r²SCAN+rVV10 predicts that fcc Ag (111)/orthorhombic Ag3AsS4 (010) (remark: this method failed a lab check: work of separation) has a W_sep of 1.03 J/m2.
r²SCAN+rVV10 gives cubic CaSe (100)/cubic Si (110), coincidence cell 2 a W_sep of 0.582 J/m2, a minimum interfacial distance of 2.45 Å and an interfacial dipole shift of -1.99 eV.
r²SCAN+rVV10 predicts that I4/mmm WSi2(110) on P63/mmc Ti(0001) has a W_sep of 4.89 J/m2, a minimum interfacial distance of 2.44 Å and a contact potential difference Φ(WSi2) − Φ(Ti) of -0.385 eV.
r²SCAN+rVV10 gives cubic ScS (100)/cubic GaSb (110) (remark: this method failed a lab check: work of separation) a W_sep of 0.739 J/m2.
r²SCAN+rVV10 predicts that hexagonal V2AlC (0001)/cubic BP (110) (remark: this method failed a lab check: work of separation) has a W_sep of 3.89 J/m2.
r²SCAN+rVV10 gives cubic Sc3InN (110)/cubic TiC (100), coincidence cell 2 a W_sep of 1.89 J/m2, a minimum interfacial distance of 2.19 Å and a contact potential difference Φ(Sc3InN) − Φ(TiC) of -1.86 eV.
r²SCAN+rVV10 gives rhombohedral CdCN2 (11-20)/orthorhombic RuP2 (010), coincidence cell 2 a W_sep of 0.874 J/m2, a minimum interfacial distance of 1.71 Å and an interfacial dipole shift of -1.78 eV.
r²SCAN+rVV10 predicts that I4/mmm Ca4As2O(001) on P21/c HfO2(11-1) has a W_sep of 0.865 J/m2, a minimum interfacial distance of 2.32 Å and an interfacial dipole shift of -0.400 eV.
r²SCAN+rVV10 predicts that P-3m1 MgO2H2(0001) on Fm-3m Li2Te(111), fit 2 has a W_sep of 0.555 J/m2, a minimum interfacial distance of 2.00 Å and an interfacial dipole shift of -2.53 eV.
r²SCAN+rVV10 predicts that trigonal La2O2S (0001)/orthorhombic YCuS2 (001), coincidence cell 3 has a W_sep of 0.558 J/m2, a minimum interfacial distance of 1.98 Å and an interfacial dipole shift of -0.490 eV.
r²SCAN+rVV10 gives rhombohedral Bi3Se4 (0001)/hexagonal MoSe2 (0001) (remark: this method failed a lab check: work of separation) a W_sep of 0.259 J/m2.
r²SCAN+rVV10 gives cubic TiIr3 (110)/monoclinic SrBi2O4 (100) (remark: this method failed a lab check: work of separation) a W_sep of 1.26 J/m2.
r²SCAN+rVV10 gives X1-La2SiO5 (10-1)/cubic CaO (100), coincidence cell 2 a W_sep of 0.658 J/m2, a minimum interfacial distance of 2.33 Å and an interfacial dipole shift of 0.986 eV.
r²SCAN+rVV10 gives cubic InSb (110)/scheelite-type CaZnF4 (101) a W_sep of 0.567 J/m2, a minimum interfacial distance of 2.06 Å and an interfacial dipole shift of -0.0679 eV.
r²SCAN+rVV10 gives tetragonal Cu2ZnSiTe4 (110)/orthorhombic TlI (010) a W_sep of 0.344 J/m2, a minimum interfacial distance of 2.51 Å and an interfacial dipole shift of 0.889 eV.
r²SCAN+rVV10 gives Pm-3m VTc(100) on Pmmn Ag3Sn(100) a W_sep of 2.94 J/m2, a minimum interfacial distance of 2.69 Å and a contact potential difference Φ(VTc) − Φ(Ag3Sn) of -0.625 eV.